Calculated properties

We ran PBE on orthorhombic Ba2FeNbO6 (space group Amm2) and found that its unit-cell parameter a is 8.474 Å, its b lattice parameter is 5.719 Å, its lattice parameter c is 5.723 Å, its density is 6.219 g/cm^3 and its mean nearest-neighbor separation is 2.145 Å.